r²SCAN on r²SCAN+rVV10 geometries predicts that a surface Mo atom (bonded to H and 10 Mo, and to B of the adsorbate; level with the adsorbate-free surface's top heavy atom; one of 3 alike) beside intact adsorbed BH3 on clean Mo(110) (coverage 0.89 × 10¹⁴ cm⁻²) has a Mo Bader charge (ground state) of 0.18 e, a q_Bader(Mo) with the core hole (hole charge included) of -0.28 e and a difference between the highest and lowest initial-state Mo 3d5/2 shifts of like atoms of 0.09 eV.